Computed values

Formula  Symmetry  Case  Functional  Result
indium gallium aluminum nitride (In2Ga2AlN5)  #8  C_N defect (next to 2 Ga and 2 In), 1 in 25  r2SCAN+D3(BJ)  calculated widest gap in the density of states around E_F 0.650 eV; calculated HOMO-LUMO energy gap ΔE_HL 0.650 eV
cobalt nickel boride (Co3NiB4)  #6  -  r2SCAN  v_t (polycrystal) 4.445 km/s; elastic-constant Debye temperature T_D 749.5 K